Computed values

With HSE06 ΔSCF on r²SCAN geometries, we obtain for K on Sn's site next to Y on Sn's site in alpha-SnO in P4/nmm (charge 0, atom: K with 4 O at 2.61 to 2.66 Å, part of the defect) (remark: such values missed their lab check, which had only other elements) a K 2p XPS chemical shift vs. K on the Sn site (q = -1) of 0.21 eV.
With HSE06 ΔSCF on r²SCAN geometries, we obtain for Al on Si's site next to interstitial K in α-quartz SiO2 in P3221 (charge 0, atom: K with 8 O at 2.38 to 3.01 Å, 1 Al at 2.94 Å and 1 Si at 2.97 Å, part of the defect) (remark: such values missed their lab check, which had only other elements) a K 2p XPS chemical shift vs. interstitial K (q = +1) of -1.07 eV.